Calculated properties

SiO2 film on the Si(110) substrate in model 2, O atom (bonded to 3 Si at 1.77 to 1.91 Å; 1.8 Å from the defect's centre; 3.1 Å into the amorphous SiO2 from the interface) at a Si dangling bond (backed by three O) (charge +1; 3.2 Å into the amorphous SiO2 from the interface) in a stack; HSE (remark: one small model of the interface); intrinsic-atomic-orbital (IAO) charge of O (ground state): -0.84 e